DFT results

MgBeZnSe3 [P3m1] was studied in SCAN, where its hole effective mass (harmonic mean over directions) equals 0.381 m_e. Mg3BN3 [P4/mmm] was studied in DFT (LDA) (remark: doubtful: the gap is so narrow that the bands may be inverted), where its hole effective mass (harmonic mean over directions) equals 1.045 m_e. Within r2SCAN+D3(BJ)-ATM, K3Ag2AuF6 [C2/m] (remark: doubtful) is found to have a hole effective mass (harmonic mean over directions) of 7.494 m_e. Ga4C2SSe [I-4] was studied in DFT-PBEsol, where its hole effective mass (harmonic mean over directions) equals 0.286 m_e, its arithmetic mean of the Voigt and Reuss shear moduli equals 63.04 GPa, its modulus of elasticity (Hill average) equals 158.3 GPa, its c11 equals 168.2 GPa and its c12 equals 73.63 GPa. AlVO4 [F-43m] was studied in DFT-HSE06 (remark: doubtful), where its hole effective mass (harmonic mean over directions) equals 1.722 m_e. In3P2As [C222] was studied in TASK, where its hole effective mass (harmonic mean over directions) equals 0.173 m_e. Cs2Te5 [C2/m] was studied in vdW-DF3-opt1, where its hole effective mass (harmonic mean over directions) equals 0.413 m_e. Within PBEsol+D3(BJ), Ba4Tl3InBi2As2 [Cm] is found to have a hole effective mass (harmonic mean over directions) of 0.511 m_e. Within r2SCAN+D3(BJ), KNaCdS2 [I-4m2] is found to have a hole effective mass (harmonic mean over directions) of 0.783 m_e. Cs2TlTaSe4 [I-42m] was studied in DFT-r2SCAN (remark: doubtful), where its hole effective mass (harmonic mean over directions) equals 1.240 m_e. Within DFT-PBEsol, CsLiS [R-3m] (remark: doubtful) is found to have a hole effective mass (harmonic mean over directions) of 2.084 m_e. Within PBEsol+D3(BJ), Li2ZnCdIn2Se6 [P1] is found to have a hole effective mass (harmonic mean over directions) of 0.392 m_e.